Simulation summary

PBEsol+D3 gives orthorhombic AgCu2PS4 (Pmn21) (-0.8% biaxial strain in the (001) plane) a strain-induced change in total energy of 1.098 meV per atom and an average in-plane normal stress (+ tensile, − compressive) of -1.238 GPa.
PBEsol predicts that monoclinic ordered Si1.5Ge0.5C3 (Cm) (+0.75% biaxial strain in the (100) plane) has a strain-induced change in total energy of 1.693 meV per atom and an average in-plane normal stress (+ tensile, − compressive) of 3.559 GPa.
PBEsol predicts that tetragonal Al2SSi (I-42d) (+2% uniaxial strain along [100]) has a strain-induced change in total energy of 1.462 meV per atom and a σ_uniaxial (tensile > 0) of 1.156 GPa.
r²SCAN+D3(BJ) gives monoclinic potassium hydrosulfide (KHS) (P21/m) (+2.4% biaxial strain in the (001) plane) a strain-induced change in total energy of 3.409 meV per atom and an average in-plane normal stress (+ tensile, − compressive) of 0.946 GPa.
PET-OMat-S (machine-learned potential) predicts that tetragonal Pt2RhSc (P4/mmm) (-1% uniaxial strain along [100]) has a strain-induced change in total energy of 0.906 meV per atom and a σ_uniaxial (tensile > 0) of -1.824 GPa.
PBEsol predicts that tetragonal CdMg2Se4Zn (P-4m2) (+2% biaxial strain in the (110) plane) has a strain-induced change in total energy of 2.944 meV per atom and an average in-plane normal stress (+ tensile, − compressive) of 0.904 GPa.
GFN1-xTB (tight binding) gives Ga4AlP4As (Imm2) (+1.6% biaxial strain in the (010) plane) a strain-induced change in total energy of 4.805 meV per atom and an average in-plane normal stress (+ tensile, − compressive) of 2.104 GPa.
PBEsol predicts that monoclinic Cs2Mg2S4Sr (C2/m) (+0.8% biaxial strain in the (001) plane) has a strain-induced change in total energy of 0.713 meV per atom and an average in-plane normal stress (+ tensile, − compressive) of 0.491 GPa.
r²SCAN predicts that tetragonal CsKRb2S2 (P-4m2) (+1.2% uniaxial strain along [100]) has a strain-induced change in total energy of 0.296 meV per atom and a σ_uniaxial (tensile > 0) of 0.201 GPa.
PBEsol+D3(BJ)-ATM+SOC gives CsAgPo (P4/nmm) (+1% biaxial strain in the (001) plane) a strain-induced change in total energy of 0.653 meV per atom and an average in-plane normal stress (+ tensile, − compressive) of 0.302 GPa.
LDA gives rhombohedral gallium(II) sulfide (GaS) (R3m) (-1.5% biaxial strain in the (0001) plane) a strain-induced change in total energy of 4.828 meV per atom and an average in-plane normal stress (+ tensile, − compressive) of -2.349 GPa.
HSE06 gives orthorhombic As2Ga2InN (Imm2) (+2.25% shear strain between [100] and [001]) a strain-induced change in total energy of 1.795 meV per atom and a stress in shear of 1.280 GPa.
PBEsol predicts that tetragonal CaCl2I2Rb2 (I4/mmm) (+2% biaxial strain in the (001) plane, other dimensions held) has a strain-induced change in total energy of 4.453 meV per atom and an average in-plane normal stress (+ tensile, − compressive) of 0.908 GPa.
MACE-MPA-0+D3(BJ) (machine-learned potential) predicts that zircon-type hafnium silicate (+3% biaxial strain in the (001) plane, other dimensions held) has a strain-induced change in total energy of 26.35 meV per atom and an average in-plane normal stress (+ tensile, − compressive) of 11.56 GPa.
GFN1-xTB (tight binding) gives cubic tungsten triselenide (WSe3) (Im-3) (-3% biaxial strain in the (001) plane, other dimensions held) a strain-induced change in total energy of 32.88 meV per atom and an average in-plane normal stress (+ tensile, − compressive) of -9.189 GPa.
SevenNet-l3i5 (machine-learned potential) gives orthorhombic HgSeTe3Zn3 (Pmm2) (+3.38% shear strain between [100] and [010]) a strain-induced change in total energy of 1.087 meV per atom and a stress in shear of 0.347 GPa.
PBEsol predicts that inverse perovskite NSbSr3 (-3% biaxial strain in the (001) plane) has a strain-induced change in total energy of 20.68 meV per atom and an average in-plane normal stress (+ tensile, − compressive) of -4.261 GPa.
PET-OMat-S+D3(BJ) (machine-learned potential) gives trigonal silicon phosphide (SiP) (P-3m1) (+2% biaxial strain in the (0001) plane, other dimensions held) a strain-induced change in total energy of 9.834 meV per atom and an average in-plane normal stress (+ tensile, − compressive) of 3.968 GPa.
N12 gives double perovskite Ba2O6SbSc (+0.75% biaxial strain in the (001) plane) a strain-induced change in total energy of 1.254 meV per atom and an average in-plane normal stress (+ tensile, − compressive) of 2.252 GPa.
r²SCAN gives AlN (F-43m) (-1.5% uniaxial strain along [111]) a strain-induced change in total energy of 3.485 meV per atom and a σ_uniaxial (tensile > 0) of -6.875 GPa.
HSE06 gives rhombohedral Se5Sn7Te2 (R-3m) (+6.75% shear strain between [11-20] and [0001]) a strain-induced change in total energy of 19.51 meV per atom and a stress in shear of 3.229 GPa.
PET-OMat-S (machine-learned potential) gives trigonal Ca2F2S (P-3m1) (+3% shear strain between [0001] and [1-100]) a strain-induced change in total energy of 2.237 meV per atom and a stress in shear of 1.335 GPa.
PET-OMat-S (machine-learned potential) predicts that tetragonal AgHf2Pd3 (P4mm) (-0.5% uniaxial strain along [001]) has a strain-induced change in total energy of 0.215 meV per atom and a σ_uniaxial (tensile > 0) of -0.815 GPa.
r²SCAN+D3(BJ)-ATM gives zinc blende ZnS (F-43m) (+4.5% shear strain between [110] and [001]) a strain-induced change in total energy of 6.166 meV per atom and a stress in shear of 2.269 GPa.
GFN1-xTB (tight binding) predicts that Ti2Ge5C7 (R3m) (+2.4% biaxial strain in the (0001) plane, other dimensions held) has a strain-induced change in total energy of 16.23 meV per atom and an average in-plane normal stress (+ tensile, − compressive) of 8.394 GPa.
PBEsol predicts that tetragonal Cl5Cs4Tl (I4) (-2.4% uniaxial strain along [100]) has a strain-induced change in total energy of 1.535 meV per atom and a σ_uniaxial (tensile > 0) of -0.522 GPa.
PBEsol gives tetragonal Ga3NP2 (I-4m2) (-3% uniaxial strain along [001], other dimensions held) a strain-induced change in total energy of 8.061 meV per atom and a σ_uniaxial (tensile > 0) of -4.688 GPa.
vdW-DF3-opt1 gives Li2ClI (I-42d) (+3% biaxial strain in the (001) plane, other dimensions held) a strain-induced change in total energy of 5.428 meV per atom and an average in-plane normal stress (+ tensile, − compressive) of 1.165 GPa.
PBEsol gives scheelite lanthanum niobate (+1.6% biaxial strain in the (001) plane) a strain-induced change in total energy of 5.329 meV per atom and an average in-plane normal stress (+ tensile, − compressive) of 3.756 GPa.
r²SCAN predicts that monoclinic Al3GaN2P2 (Pm) (+3% uniaxial strain along [001]) has a strain-induced change in total energy of 7.640 meV per atom and a σ_uniaxial (tensile > 0) of 5.570 GPa.
PBEsol gives Hg4Se3S (Amm2) (-3% uniaxial strain along [010]) a strain-induced change in total energy of 3.038 meV per atom and a σ_uniaxial (tensile > 0) of -1.062 GPa.
LDA predicts that rhombohedral CdPb4STe4 (R-3m) (+2% uniaxial strain along [1-100]) has a strain-induced change in total energy of 1.958 meV per atom and a σ_uniaxial (tensile > 0) of 1.059 GPa.